DFT (r2SCAN) run on O-site N dopant in a-InGaZnO4, n-type limit (E_F at the CBM), ½N2 and ½O2 reservoirs, O site with pre-defect bonds Zn–O 1.92, 1.95, 2.22 Å and In–O 2.09 Å (remark: a learned potential made the glass; not checked against measurements, and a related check on crystals missed; one site in one model) finished: energy of formation for charge state +1 = 5.54 eV, energy of formation for charge state -1 = 4.37 eV
transition-state theory on rev-vdW-DF2//r2SCAN+rVV10 run on methylated amorphous SiO2 (a model of SiOCH), with 2.8 Si-CH3 and 1.4 OH per nm², carrying the product of O-H* + Ru(dmbd)(CO)3 → O-Ru(CO)3(dmbd·H)*, reaction Ru(CO)3(dmbd·H)* + H2 → RuH(CO)3(dmbd·H)* + H* (with that H on an atom that held the fragment), 1.45 nm² slab cell, gas phase at 10 Pa (remark: not checked against measurements; one patch of a glass that a learned potential made; the slab may have a lower form; with estimated vibrations) finished: log10 of the rate constant from the adsorbed state in s⁻¹ at 250 °C = -0.2
HSE06 on r2SCAN+rVV10 geometries run on slab model of the monoclinic ZrO2 (010) surface (P21/c, free-standing, 6 cation layers), 1 HCl adsorbed on each surface per 27 Å² cell (remark: not checked against measurements; sensitive to the arrangement of H) finished: absolute electrostatic potential energy difference between the vacuum regions on either side of the slab = 0.00 eV, ionization energy shift with respect to the bare film (referenced to the bulk band edge, average of both faces) = 0.26 eV
optB88-vdW//rev-vdW-DF2 run on orthorhombic Cl16 Ti7 [Pnnm, no. 58] (remark: open d shells are described poorly without a U; only collinear orders in a small cell were searched) finished: net moment m per formula unit = 0.00 μ_B, max. atomic moment = 1.34 μ_B